First-principles data

rev-vdW-DF2 run on dissociation of Ta(NH₂)I₄* into Ta(NH₂)I₃* and I* on N-terminated ε-TaN(101̄1) (remark: the barrier may be far too high, as the path may not begin at the reactant's lowest pose) finished: breaking Ta-I bond distance at the TS = 3.34 Å, magnitude of the TS imaginary frequency with the slab atoms held fixed = 10 cm^-1, q_Bader(ads) at the TS = -0.73 e, ΔE_ZPE‡ for the forward reaction = -0.03 eV